First-principles data

Calculations on Cu₈SiZn [#139] with r²SCAN yield a cell volume per atom of 12.0 A^3/atom.
With r²SCAN, we obtain for BiF₄Fe [#126] a cell volume per atom of 17.6 A^3/atom.